First-principles data

With DFT-PBE, we obtain for NiFe7B4 [Amm2, no. 38] (external pressure of 5 GPa) a total magnetic moment per atom of 1.07 μ_B/atom.
Calculations on CaCu5-type Ni5Y with LDA (VWN) (remark: doubtful: the smearing may have much effect on the result) yield a total magnetic moment per atom of 0.00 μ_B/atom.